crystal  case  method  remark  vacuum-level shift upon adsorption (vs. the adsorbate-free surface) [eV]
ZrO2(-111) (monoclinic, hydroxylated, bridging OH at 4.5 nm⁻²)  intact adsorbed AlMe2Cl, at a coverage of 0.75/nm²  r2SCAN on r2SCAN+rVV10 geometries  partly dissociated, with a bond stretched by over 18%; a bond of the surface opens  0.45
HfO2(-111) (monoclinic, hydroxylated, 2.3 terminal OH + 2.3 bridging OH + 2.3 H2O per nm²)  adsorbed product of the step O-H* + SiH(NMe2)3 → O-SiH(NMe2)2* + HNMe2, at a coverage of 0.76/nm²  r2SCAN on r2SCAN+rVV10 geometries  the product may have lower forms  -0.50
SiO2(101) (α-cristobalite, single SiOH: 4.9 nm⁻²)  adsorbed product of the step O-Sb(OEt)2* + H → O-Sb(OEt)(OCHMe)* + H2 (earlier: Sb(OEt)3 binds at O-H and loses OEt as EtOH), at a coverage of 0.61/nm²  r2SCAN on r2SCAN+rVV10 geometries  the product may have lower forms  -0.30